Calculated properties

formula, system, functional, remark, lattice parameter a [Å], "change in the electrostatic potential discontinuity, top-side minus bottom-side vacuum [mV]", switchable 2D sheet polarization (half the size of the change in dipole per area normal to the plane) [pC/m], barrier height for sliding out of AbC BaC stacking [meV per unit cell], area-normalized sliding barrier from AbC BaC stacking [meV Å⁻²], barrier height for sliding out of AbC AcB stacking [meV per unit cell]
"HfSSe/SnS2 van der Waals bilayer sliding from AbC AcB to AbC BaC stacking, upper HfSSe layer with S facing SnS2, Se facing vacuum and Hf in between", "sites lettered from the bottom, anions in capitals, strained to a common lattice", LDA, not checked against measurements, 3.619, -63.1, 0.279, 25.76, 2.272, 5.83